Formula  Space group  System  Theory  Remark  E_seg at the lowest-energy site in or beside the fault (negative means bound) [eV]
Ge  P63/mmc  interstitial He at the I3 (T2) stacking fault on (0001), charge 0  r2SCAN (VASP)  not checked against measurements  -0.006